First-principles data

- non-crystalline Ga19Te50S31: r²SCAN+rVV10 (remark: a learned potential made the glass) density 4.770 g/cm³, Young's modulus 24.5 GPa, mean coordination 2.66, mean bond length 2.523 Å, formation energy -0.249 eV/atom
- amorphous Si55Al28Y17 oxynitride with 50% N: r²SCAN+rVV10 (remark: a learned potential made the glass) density 3.438 g/cm³, Young's modulus 160 GPa, mean coordination of the cations 4.48, mean bond length 1.900 Å, formation energy -2.20 eV/atom
- a-Co58Fe26Nb10Ta6: r2SCAN (remark: a learned potential made the glass) density 9.296 g/cm³, mean coordination 12.6, mean bond length 2.601 Å, formation energy 0.0649 eV/atom
- non-crystalline Mo55B40N5: r2SCAN (remark: a learned potential made the glass) density 8.348 g/cm³, mean coordination 10.9, mean bond length 2.524 Å, formation energy -0.119 eV/atom
- non-crystalline 88.3SiO2·11.7Al2O3: r²SCAN+rVV10 (remark: a learned potential made the glass) density 2.321 g/cm³, Young's modulus 70.9 GPa, mean coordination of the cations 4.00, mean bond length 1.648 Å, formation energy -2.99 eV/atom
- non-crystalline 83.7ZrO2·16.3Nb2O5: r²SCAN+rVV10 (remark: a learned potential made the glass) density 5.330 g/cm³, Young's modulus 124 GPa, mean coordination of the cations 6.39, mean bond length 2.094 Å, formation energy -3.42 eV/atom
- non-crystalline Ga28Ge22Sb5Se45: r²SCAN+rVV10 (remark: a learned potential made the glass) density 4.950 g/cm³, Young's modulus 41.9 GPa, mean coordination 3.33, mean bond length 2.492 Å, formation energy -0.329 eV/atom
- a-Ca55Mg45: r2SCAN (remark: a learned potential made the glass) density 1.631 g/cm³, mean coordination 12.3, mean bond length 3.612 Å, formation energy 0.00400 eV/atom
- a-Fe73Co16B11: r2SCAN (remark: a learned potential made the glass) density 7.658 g/cm³, mean coordination 12.4, mean bond length 2.521 Å, formation energy 0.0620 eV/atom
- a-Fe42Ni32B17C9: r2SCAN (remark: a learned potential made the glass) density 7.625 g/cm³, mean coordination 11.6, mean bond length 2.398 Å, formation energy 0.0567 eV/atom
- amorphous As27Ge7S66: a learned potential density 2.754 g/cm³, number density 35.68 atoms/nm³, mean coordination 2.408
- amorphous Si63Al22B10Y5 oxide: r²SCAN+rVV10 (remark: a learned potential made the glass) density 2.371 g/cm³, Young's modulus 63.0 GPa, mean coordination of the cations 4.03, mean bond length 1.690 Å, formation energy -2.99 eV/atom
- non-crystalline 62.1ZrO2·24.2Bi2O3·13.7TiO2: r²SCAN+rVV10 (remark: a learned potential made the glass) density 6.661 g/cm³, Young's modulus 85.2 GPa, mean coordination of the cations 5.90, mean bond length 2.175 Å, formation energy -2.79 eV/atom
- non-crystalline 82.8SiO2·7.5K2O·9.7MgO: r²SCAN+rVV10 (remark: a learned potential made the glass) density 2.359 g/cm³, Young's modulus 58.5 GPa, mean coordination of the cations 4.52, mean bond length 1.967 Å, formation energy -2.93 eV/atom
- amorphous Si18Te69Se13: r²SCAN+rVV10 (remark: a learned potential made the glass) density 4.862 g/cm³, Young's modulus 17.0 GPa, mean coordination 2.46, mean bond length 2.604 Å, formation energy -0.0134 eV/atom
- amorphous As24Ge11.5Se38.1S26.4: a learned potential density 3.582 g/cm³, number density 33.26 atoms/nm³, mean coordination 2.474